Computed values

crystal, case, functional, remark, result
splitting of surface-bound N2H4 into 2 surface-bound NH2 fragments on molybdenum(110) with a pre-existing bromine coverage of 6.2 atoms per nm², slab area 1.12 × 10⁻¹⁴ cm² per cell, harmonic transition-state theory on RPBE//rev-vdW-DF2, any barrier to entering the layer is left out, decadic logarithm of the reactive sticking coefficient at 300 °C in the absence of blocking by the layer -4.5
reaction Cu(acac)2* → Cu(acac)* + acac* on Al-terminated θ-CuAl2(001) precovered with 2.7 C2H5 per nm², "1.83 nm² cell, acac: acetylacetonate", harmonic transition-state theory on RPBE//rev-vdW-DF2, "the saddle has no imaginary mode on a rigid slab; the surface itself rearranges; may be too fast, as any rise to the separated fragments isn't counted", decadic logarithm of the reactive sticking coefficient at 300 °C in the absence of blocking by the layer 0.0
elementary step RhCl(PF3)2* → Rh(PF3)2* + Cl* on Si-covered Rh(111) with 10.2 preadsorbed Si atoms per nm², slab area 1.57 × 10⁻¹⁴ cm² per cell, harmonic transition-state theory on RPBE//rev-vdW-DF2, "no saddle, as the path falls straight to the products; may be too fast, as any rise to the separated fragments isn't counted", log10 of the reaction probability per gas-surface collision at 300 °C 0.0
the reaction BH3* → BH2* + H* on Ru(0001) precovered with 5.9 Cl per nm², 1.02 nm² cell, harmonic transition-state theory on RPBE//rev-vdW-DF2, any barrier to entering the layer is left out, decadic logarithm of the reactive sticking coefficient at 300 °C in the absence of blocking by the layer 0.0
elementary step SiF4* → SiF3* + F* on Si-covered Ir(211) with 16.4 preadsorbed Si atoms per nm², slab area 1.09 × 10⁻¹⁴ cm² per cell, harmonic transition-state theory on r²SCAN+rVV10//rev-vdW-DF2, the same calculation in rev-vdW-DF2 missed its lab check on clean surfaces' barriers; the layer is metastable, log10 of the reaction probability per gas-surface collision at 300 °C -7.7
reaction HBr* → Br* + H* on Si-terminated C54-TiSi2(111) precovered with 8.8 Br per nm², slab area 1.36 × 10⁻¹⁴ cm² per cell, harmonic transition-state theory on RPBE//rev-vdW-DF2, "the layer has a lower arrangement that the search missed; the surface itself rearranges; the layer rearranges into a higher form than its reference, and a lower one may exist; the search may have missed a lower arrangement of the layer; may include a further rebuilding of the surface; the layer is metastable", decadic logarithm of the reactive sticking coefficient at 300 °C in the absence of blocking by the layer -13.3
the reaction Al(C2H5)3* → Al(C2H5)2* + C2H5* on Al/Ni-terminated NiAl(110) precovered with 5.3 C2H5 per nm², 0.94 nm² cell, harmonic transition-state theory on RPBE//rev-vdW-DF2, "counts from the reactant's rearranged layer; the top may be too high, as its layer is in a higher form than the reactant's; may be too fast, as any rise to the separated fragments isn't counted", decadic logarithm of the reactive sticking coefficient at 300 °C in the absence of blocking by the layer -44.5
the reaction MoO2Cl2* → MoO2Cl* + Cl* on Si-terminated tetragonal MoSi2(112) precovered with 8.1 Cl per nm², 1.24 nm² cell, harmonic transition-state theory on r²SCAN+rVV10//rev-vdW-DF2, "the same calculation in rev-vdW-DF2 missed its lab check on clean surfaces' barriers; the layer has a lower arrangement that the search missed; the surface itself rearranges; the layer rearranges into a higher form than its reference, and a lower one may exist; may include a further rebuilding of the surface; no saddle was found on the path; may be too fast, as any rise to the separated fragments isn't counted", decadic logarithm of the reactive sticking coefficient at 300 °C in the absence of blocking by the layer -0.1
reaction AlH3(N(CH3)3)* → AlH2(N(CH3)3)* + H* on Al-terminated RuAl(100) precovered with 22.3 Ru per nm², slab area 1.07 × 10⁻¹⁴ cm² per cell, harmonic transition-state theory on rev-vdW-DF2, "this method missed its lab check on clean surfaces' barriers; the layer is metastable; may be too fast, as any rise to the separated fragments isn't counted", log10 of the reaction probability per gas-surface collision at 300 °C 0.0